Computed values

PBE+U run on HgO₁₄P₄V₂ (space group P-1) finished: largest on-site spin moment = 1.809 μB
LDA run on CaF₂I₂Mn (space group R-3m), constrained to the CaHgF₂I₂ lattice finished: largest on-site spin moment = 4.888 μB
PBE+U run on Fe3NiCr2O8 (space group C2/m) finished: largest on-site spin moment = 4.270 μB
PBE+U run on Fe₂O₅Y₂ (space group Pbam) finished: largest on-site spin moment = 3.690 μB
PBE+D4 run on CuF₄Na₂ (space group P2₁/c), +3% strain along [010], no Poisson relaxation finished: largest on-site spin moment = 0.760 μB
r2SCAN run on CuFe₄O₈Zn (space group R3m) finished: largest on-site spin moment = 4.070 μB
PBE+U run on As₂CuNiO₇ (space group P2₁) finished: largest on-site spin moment = 1.800 μB
PBE run on Cl₆CrRu, free-standing 2D crystal finished: largest on-site spin moment = 2.777 μB
PBE run on K2Ni12As7 (space group P-6) finished: largest on-site spin moment = 0.000 μB
PBE+U run on O₄SrTlV (space group P2₁2₁2₁) finished: largest on-site spin moment = 0.000 μB
PBE+U run on trirutile cobalt tantalate, under uniaxial strain of +1.5% in the [100] direction finished: largest on-site spin moment = 2.653 μB
PBE+U run on AlCuO₁₂Sb₄ (space group P2/m) finished: largest on-site spin moment = 0.174 μB